First-principles data

BaPb3S2O10 (space group Cm, #8) by DFT (PBE) -> mean distance from Pb to its 3 nearest neighbours 2.371 Å, mean distance from Ba to its 3 nearest neighbours 2.720 Å